Calculated properties

AgCu3Al3 (R3m, no. 160) was studied in r2SCAN, where its cell parameter a equals 2.751 angstrom, its c equals 45.54 angstrom, its calculated density equals 6.334 g/cm³, its mean nearest-neighbour distance equals 2.615 angstrom and its separation of the closest pair of atoms equals 2.492 angstrom.

The Ge_Si defect in La3FeAl3Si2 (P31m, no. 157) (1 out of 6) was studied in HSE06, where its mean density of states in a window of roughly ±0.4 eV centred on E_F equals 0.366 states/eV per atom.

Within WC+SOC, the Pd_Rh defect (site 4 of 4) in Ru2Rh (P3m1, no. 156) (25% Pd-doped) is found to have a mean density of states in a window of roughly ±0.4 eV centred on E_F of 0.991 states/eV per atom.

Within PET-OMat-S (machine-learned potential), the (110) facet of Hf2Ti3CN4 (I4mm, no. 107) (8.7 Å slab) is found to have a surface formation energy of 1.13 J m-2.

The (110) facet of Nb2CN (Cmc2_1, no. 36) (8.2 Å slab) was studied in HSE12s, where its mean density of states in a window of roughly ±0.2 eV centred on E_F equals 0.320 states/eV per atom.

Within HSE06, Y2Al3Si2 (C2/m) is found to have a mean density of states in a window of roughly ±0.2 eV centred on E_F of 0.241 states/eV per atom.

Within BEEF-vdW, the neutral v_Zn defect (site 3 of 4) in CdZnO2 (Cm, no. 8) (pure-element reservoirs, 32-atom supercell) (remark: doubtful: it includes the strain energy of another functional's geometry) is found to have a defect formation enthalpy ΔH_f of 5.36 eV.

Within SevenNet-0+D3(BJ) (machine-learned potential), a neutral P-on-In antisite (site 1 of 2) in In2Ga2Al3P7 (P1) (28-atom cell, from the pure elements) is found to have a defect formation enthalpy ΔH_f of 0.90 eV.

The (110) facet of AgCu3 (P4/mmm, no. 123) (9.5 Å slab) was studied in HSE03, where its calculated energy band gap equals 0.00 eV.

As measured, SiO2 (amorphous) has an ionisation energy of 9.4 eV. The (001) surface of α-cristobalite SiO2 (P41212) (10.6 Å film) was studied in N12-SX, where its ionisation energy equals 9.22 eV.

Within LDA, a 2D sheet of CrPS4 (C2/m, no. 12) (2-layer slab) is found to have a maximum spin magnetic moment on a single atom of 2.929 Bohr magnetons.

Within BEEF-vdW, the (010) facet of MgSc6Cu5 (Cmmm, no. 65) (20.8 Å slab) is found to have a mean density of states in a window of roughly ±0.2 eV centred on E_F of 0.829 states/eV per atom.

A sheet of TiHfTaSe6 (Cm) (1 layer) was studied in r2SCAN+D3(BJ)+SOC, where its mean density of states in a window of roughly ±0.2 eV centred on E_F equals 0.409 states/eV per atom.

Within r2SCAN, a (010)-oriented film of MgTe (thickness ≈ 14 Å) is found to have an E_vac − E_CBM of 3.07 eV.

The (001) surface of Rh8Sn (I4/mmm) (5.8 Å film) was studied in HSEsol, where its E_vac − E_F equals 5.02 eV.

Within DSH, orthorhombic SiS2 is found to have a calculated largest E_g near the Fermi energy of 4.883 eV and a calculated energy gap between occupied and unoccupied states of 4.883 eV.